r2SCAN+SOC gives orthorhombic W$_9$V$_2$Nb (Immm, orthorhombic) (remark: doubtful: the average over energy may be far from the value at the Fermi level itself, and can even change the other way) a N(E) within ~0.4 eV of E$_F$ of 0.418 states/eV per atom.
DFT-HSE06 predicts that trigonal Al$_3$AuY$_3$Ge$_2$ (P31m, trigonal) has a N(E) within ~0.4 eV of E$_F$ of 0.353 states/eV per atom.
DFT-HSE06 predicts that a neutral H interstitial defect in orthorhombic Ni$_2$Co$_2$Hf$_3$Si$_5$ (Pmm2, orthorhombic) (24-atom cell) has a N(E) within ~0.4 eV of E$_F$ of 0.304 states/eV per atom.
DFT-PBEsol gives HgZnSe2 (Pna21) a volume of 25.3 A^3/atom.
r2SCAN+D3(BJ) predicts that monoclinic Mo$_2$W$_3$S$_5$Se$_5$ (Cm, monoclinic) (remark: doubtful) has an electron effective mass of 0.63 m_e.
DFT-r2SCAN predicts that BaMg2InGa (I4mm) has a N(E) within ~0.4 eV of E$_F$ of 0.485 states/eV per atom.
DFT-r2SCAN predicts that a neutral Mg-site vacancy (site 1 of 2) in monoclinic ZnCd$_3$Mg$_2$Se$_6$ (Cm, monoclinic) (36-atom cell) has a mean outward relaxation of the nearest neighbours around the defect of -0.055 Å and a max. displacement of host atoms of 0.129 Å.
DFT-r2SCAN gives a neutral N-on-C antisite in Zr2NbCN2 (I4/mmm) (30-atom cell, from the pure elements) a defect formation enthalpy ΔH$_f$ of -1.17 eV.
DFT-HSE06 gives TiTa2Mo (Immm) a N(E) within ~0.4 eV of E$_F$ of 0.890 states/eV per atom.
DFT-PBEsol predicts that monoclinic Pb$_7$SnPd$_7$ (Pm, monoclinic) has a formation energy per atom of -0.26 eV per atom.
DFT-HSE06 predicts that a neutral Y-on-Sn antisite (8-fold site) in tetragonal Sn$_3$Y$_4$La$_2$O$_2$ (I4/mmm, tetragonal) (33-atom cell) (remark: doubtful: the average over energy may be far from the value at the Fermi level itself, and can even change the other way) has a N(E) within ~0.4 eV of E$_F$ of 0.651 states/eV per atom.
MS0 predicts that substitutional In on the Zn site (next to 4 Ir and 6 Zn) in monoclinic Zn$_8$Ir$_4$La (C2/m, monoclinic) (1 in 16) has a N(E) within ~0.4 eV of E$_F$ of 0.425 states/eV per atom.
r2SCAN+D3(BJ)-ATM predicts that hexagonal AuTi$_4$AsN$_2$ (P$\bar{6}$m2, hexagonal) has a N(E) within ~0.2 eV of E$_F$ of 0.421 states/eV per atom.
DFT-HSE06 gives monoclinic Zn$_3$NiPt(001) surface (C2/c, monoclinic) (6.4 Å film) a theoretical electronic band gap of 0.00 eV.
rev-vdW-DF2 predicts that a neutral Se interstitial in triclinic Pb$_2$Mg$_2$Se$_3$Te (P1, triclinic) (32-atom cell) has a theoretical widest gap in the density of states around E$_F$ of 1.238 eV and a theoretical gap between the highest occupied and lowest unoccupied levels of 1.238 eV.
HSE06+D3(BJ) gives a free-standing 2D crystal of monoclinic V$_2$MgO$_2$F$_8$ (C2/m, monoclinic) (1 layer) an EA of 5.69 eV.
rev-vdW-DF2 gives monoclinic InTlCl$_6$ (C2, monoclinic) a Hill-averaged shear modulus G$_H$ of 7.64 GPa, a VRH-averaged elastic modulus E of 19.65 GPa, a maximum zone-centre phonon frequency ω$_{max}$ of the modelled cell of 261.1 cm-1, an excess enthalpy over a mechanical mixture of C2/m InCl$_3$ and C2/m TlCl$_3$ of 0.838 meV/atom and a polycrystalline Poisson's ratio ν (Hill average) of 0.286.
DFT-r2SCAN predicts that tetragonal SnCu$_2$Sc$_2$(101) surface (P4/mbm, tetragonal) (7.8 Å film) has an average distance from each atom to its closest neighbor of 2.561 Å, a film thickness (nucleus to nucleus) of 6.955 Å and a minimum distance between any two atoms of 2.397 Å.
HSE12 gives monoclinic MnCaCsCl$_6$(100) surface (C2, monoclinic) (3.5 Å film) a magnetic moment per atom of 0.44 μB per atom.
DFT-HSE06 predicts that the (11-20) surface of B4PAsSb2 (R3m) (8.7 Å film) (remark: doubtful: it includes the strain energy of another functional's geometry) has a γ$_{surf}$ of 1.29 J/m2.
DFT-PBEsol predicts that monoclinic VZn$_2$O$_4$ (C2/m, monoclinic) has a volume of 11.2 A^3/atom.
DFT-r2SCAN predicts that tetragonal GaSrBa$_2$(110) surface (P4/mmm, tetragonal) (14.5 Å film) has a workfunction of 2.54 eV.
DFT-r2SCAN gives a neutral Sn-site vacancy in monoclinic SnThRb$_2$S$_4$ (P2/m, monoclinic) (32-atom cell) a mean outward relaxation of the nearest neighbours around the defect of 0.163 Å and a max. displacement of host atoms of 0.397 Å.
r2SCAN+rVV10 gives the (100) surface of Rb2NiSb2 (Cmcm) (14.7 Å film) an ionization potential (IP) of 2.68 eV.
DFT-PBEsol predicts that cubic TaRb$_2$Cl$_6$(111) surface (Fm$\bar{3}$m, cubic) (23.0 Å film) has a γ$_{surf}$ of 0.07 J/m2.
DFT-HSE06 gives a sheet of Mo2SeTe3 (C2/m) (2 layers) a theoretical electronic band gap of 1.47 eV.
r2SCAN+rVV10 gives substitutional Ca on the Ta site in L12 Co$_3$Ta (Pm$\bar{3}$m, cubic) (1 in 8) a substitutional energy of 3.87 eV.
PBEsol+DMFT predicts that hexagonal Al$_3$MnZr$_3$Si$_2$(10$\bar{1}$0) surface (P$\bar{6}$2m, hexagonal) (5.7 Å film) has a theoretical electronic band gap of 0.00 eV.
HSEsol predicts that monoclinic Hf$_3$Fe$_2$Si$_4$(010) surface (C2/m, monoclinic) (5.8 Å film) (remark: doubtful: it includes the strain energy of another functional's geometry) has a γ$_{surf}$ of 1.77 J/m2.
HSE12 predicts that the (100) surface of MgHg2S3 (Cmc21) (12.3 Å film) has a theoretical lowest direct bandgap of 2.687 eV.
BLYP+D3 gives a sheet of SbS2 an EA of 2.89 eV.
DFT-r2SCAN gives a neutral Sb-on-Cu antisite in monoclinic CuTi$_5$Sb$_2$ (C2/c, monoclinic) (32-atom cell) a N(E) within ~0.4 eV of E$_F$ of 0.934 states/eV per atom.